{"formula": "tetragonal Au₄Nb(001) surface", "sg": "I4/mmm", "case": "10.2 Å thick", "xc": "PET-OMat-S (machine-learned potential)", "surface energy [J/m2]": 0.75}
{"formula": "orthorhombic PdPtRhSn", "sg": "Pmmm", "xc": "vdW-DF-C09", "density of states within about 0.4 eV of the Fermi level [states/eV per atom]": 0.797}